Computed values

CaMn3O6 (space group R3)
functional: PET-OMat-S (machine-learned potential)
elastic constant C44: 57.48 GPa
Poisson's ratio (Hill average): 0.305
longitudinal speed of sound in a polycrystal: 7.020 km/s
transverse speed of sound in a polycrystal: 3.718 km/s
elastic Debye temperature: 550.4 K